According to r2SCAN meta-GGA, Ba2CaZnC4O12 (Pm) has a mean distance from the Zn site to its 7 nearest neighbours of 2.247 Å.
At the r2SCAN meta-GGA level, Ba2AgAuO4 (C2/m) (remark: doubtful) shows a static permittivity of 16.8.
According to PET-OMAD-S+D3(BJ) (machine-learned potential), AuCuGa2Te4 (I-42m) has an elastic constant C44 of 25.33 GPa, a Poisson's ratio (Hill average) of 0.371, a longitudinal speed of sound in a polycrystal of 3.443 km/s, a transverse speed of sound in a polycrystal of 1.561 km/s and an elastic Debye temperature of 174.0 K.
According to r2SCAN meta-GGA, NbGe2 (I4/mmm) has a density of 8.123 g/cm³, a mean distance to the nearest neighbour of 2.769 Å, a lattice constant a of 3.385 Å, a lattice constant c of 8.499 Å and a mean distance from the Nb site to its 10 nearest neighbours of 2.786 Å. In the lab, NbGe2 (CrSi2 type, P6222) shows a density of 8.295 g/cm³ (X-ray density).
According to HSE06 hybrid DFT, Ca2Al2S5 (Ima2) has a lowest optical phonon at the zone centre (negative if imaginary) of 27.54 cm⁻¹.
According to DFT (PBEsol), CdZnGe2As4 (I-4) has a lowest optical phonon at the zone centre (negative if imaginary) of 52.06 cm⁻¹.
According to r2SCAN meta-GGA, zinc-blende CdS (F-43m) ((110) plane strained biaxially by +1%, remaining dimensions unchanged) has a mean distance to the nearest neighbour of 2.563 Å, a shortest distance from Cd to its first shell of neighbours of 2.563 Å and a longest distance from Cd to its first shell of neighbours of 2.566 Å.
According to HSE06 hybrid DFT, CaMgIn (P4/nmm) has a density of states within about 0.2 eV of the Fermi level of 0.436 states/eV per atom.
According to HSE06 hybrid DFT, Ir2PbGe (P-6m2) has a highest zone-centre vibration of the computed cell of 216.4 cm⁻¹ and an energy of mixing from IrPb and IrGe in the P63/mmc structure of 67.68 meV/atom.
At the DFT (PBEsol) level, AgSbSe (Pmn2_1) shows a longitudinal speed of sound in a polycrystal of 3.393 km/s, a transverse speed of sound in a polycrystal of 1.271 km/s and an elastic Debye temperature of 148.4 K.
According to r²SCAN+SOC, In3SbS3 (Cm) has a computed band gap of 0.27 eV.
According to SevenNet-l3i5+D3(BJ) (machine-learned potential), Ag2CdSiSe4 (I-42m) (+1% uniaxial strain along [001]) has a lowest optical phonon at the zone centre (negative if imaginary) of 20.05 cm⁻¹.
At the DFT (PBEsol) level, Cs2Li2OIBr (I4mm) shows a lowest optical phonon at the zone centre (negative if imaginary) of -277.6 cm⁻¹, a mean electronic relative permittivity of 3.701, a long-wavelength refractive index (mean over directions) of 1.924 and a birefringence (extraordinary less ordinary index) of 0.112.
At the MACE-MPA-0 (machine-learned potential) level, SrYGa (P4/nmm) shows an elastic constant C44 of 15.84 GPa, a Poisson's ratio (Hill average) of 0.268, a longitudinal speed of sound in a polycrystal of 3.707 km/s, a transverse speed of sound in a polycrystal of 2.086 km/s and an elastic Debye temperature of 216.8 K.
At the PET-MAD-S 1.6 (machine-learned potential) level, CaZnSn (P63mc) (remark: without LO-TO splitting) shows a top optical phonon of 218 cm⁻¹.
At the DFT-LDA level, ordered Cd0.5Hg0.5S (C2) (+1.2% biaxial strain parallel to (010)) shows a computed band gap of 0.63 eV.
According to MS1, NbSiSb (P4/nmm) has a computed band gap of 0.00 eV.
According to DFT (PBEsol), Au2Cu2TiS4 (I-42m) (remark: doubtful) has a hole mass (harmonic mean over directions) of 0.971 m_e.
At the r2SCAN meta-GGA level, YSc2AlN4 (Pm) shows a mean distance from the Sc site to its 4 nearest neighbours of 2.131 Å.
According to r2SCAN meta-GGA, K2CrH5 (P4/mmm) (remark: not the ground state; doubtful) has a hole mass (harmonic mean over directions) of 8.514 m_e.
At the EAM (force field) level, Co3Ag2Cu (C2/m) shows a shear modulus (Hill average) of 41.23 GPa, a Young's modulus (Hill average) of 112.9 GPa, a Poisson's ratio (Hill average) of 0.369, a longitudinal speed of sound in a polycrystal of 4.615 km/s, a transverse speed of sound in a polycrystal of 2.101 km/s and an elastic Debye temperature of 296.0 K.
At the r2SCAN meta-GGA level, Cd3HgZnSTe4 (Cm) shows a density of 6.001 g/cm³, a mean distance to the nearest neighbour of 2.649 Å, a lattice constant a of 14.83 Å, a lattice constant b of 4.487 Å, a lattice constant c of 10.94 Å and a β of the conventional cell of 119.4 °.
According to r²SCAN+rVV10, YNbO4 (Cmc2_1) has a mean electron mass of 1.47 electron masses.
According to PET-OMAD-S (machine-learned potential), Y2Si3 (Fdd2) has a lowest optical phonon at the zone centre (negative if imaginary) of 77.41 cm⁻¹.
According to DFT (PBEsol), HgZn2S3 (R3m) has a hole mass (harmonic mean over directions) of 0.309 m_e, a shear modulus (Hill average) of 25.21 GPa, a Young's modulus (Hill average) of 67.51 GPa, an elastic constant C11 of 100.1 GPa and an elastic constant C12 of 51.85 GPa.
At the DFT (PBEsol) level, Ta2VMoGa2 (P-4m2) shows a volume of 15.4 Å³ per atom.
At the DFT-LDA level, CaMg2NP (P4/mmm) shows an energy of formation of -1.01 eV per atom.
According to HSE06 hybrid DFT, L1₂-ordered Pt3Ag (remark: doubtful) has a density of states within about 0.2 eV of the Fermi level of 0.641 states/eV per atom.
At the PET-MAD-S 1.6 (machine-learned potential) level, CsNaCdS2 (P3m1) shows a lowest optical phonon at the zone centre (negative if imaginary) of 55.85 cm⁻¹, a mean lattice thermal conductivity at 300 K of 1.609 W/(m K), a lattice thermal conductivity across the c axis at 300 K of 1.618 W/(m K), a lattice thermal conductivity along the c axis at 300 K of 1.591 W/(m K) and a mean lattice thermal conductivity at 300 K with a single isotope of each element of 1.613 W/(m K).
At the HSE06 hybrid DFT level, Ba2CuO2F (R-3m) ((0001) plane strained biaxially by +2%, remaining dimensions unchanged) shows a computed band gap of 3.78 eV.
At the HSEsol level, HfRuCoZn (F-43m) shows an elastic constant C44 of 83.56 GPa, a Poisson's ratio (Hill average) of 0.330, a longitudinal speed of sound in a polycrystal of 4.998 km/s, a transverse speed of sound in a polycrystal of 2.516 km/s and an elastic Debye temperature of 349.1 K.
According to rev-vdW-DF2, SrMg2Sn2 (I4/mmm) (uniaxial [110] strain of +1.2%) has a density of states within about 0.2 eV of the Fermi level of 0.375 states/eV per atom, an energy relative to the unstrained cell of 0.461 meV/atom and a uniaxial stress, positive in tension of 0.492 GPa.